First-principles data

| formula | case | method | result |
|---|---|---|---|
| the gas-phase abstraction RuOF4 + SiCl3 → RuOF3 + SiCl3F | - | ωB97X-D3(BJ) | Hirshfeld charge on the Ru in the first product 0.94 e; Si-F distance (new bond in the second product) 1.58 Å; Si-F Mayer bond order (new bond in the second product) 1.18; Hirshfeld charge on the Si in the second product 0.42 e |
| gas-phase abstraction Ru(C6H6)(chd) + NH2 → Ru(cyclo[CH2CHCHCHCHCH])(C6H6) + NH3 | chd: 1,3-cyclohexadiene | ωB97X-D3(BJ) | Hirshfeld charge on the Ru in the first product 0.29 e; N-H distance (new bond in the second product) 1.01 Å; N-H Mayer bond order (new bond in the second product) 1.00; Hirshfeld charge on the N in the second product -0.33 e |
| gas-phase abstraction Ru(chd)(CO)3 + Cl → Ru(cyclo[CH2CHCHCHCHCH])(CO)3 + HCl | chd: 1,3-cyclohexadiene | ωB97X-D3(BJ) | Hirshfeld charge on the Ru in the first product 0.27 e; Cl-H distance (new bond in the second product) 1.28 Å; Cl-H Mayer bond order (new bond in the second product) 0.99; Hirshfeld charge on the Cl in the second product -0.13 e |